Sr2CuO2ClI [I4mm] / PET-OMat-S (machine-learned potential) / K_0: 35 GPa